Simulation summary

formula; symmetry; theory; theoretical density [g cm⁻³]; E_compound − E_competing phases [meV per atom]
KNiMnOF5; Imm2, no. 44; r²SCAN+U; 3.79; 152